Calculated properties

compound, space group, case, functional, remark, directionally averaged hole effective mass (harmonic mean) [m_e]
orthorhombic-I HfO2, -, -, AK13, -, 2.494
C6H6F8O6, C2/c, at 2 GPa, DFT-LDA, -, 2.000
Cs4Ta3NbO12, Im-3m, -, GGA-PBEsol, doubtful, 0.575
KBa2O6I, Fm-3m, -, r2SCAN meta-GGA, doubtful, 2.284